Simulation summary

Within r2SCAN, MnW deposited on a-ZrO2 (remark: a learned potential made the glass; this method failed a lab check: effective work function on HfO₂) is found to have an effective work function of 4.059 eV.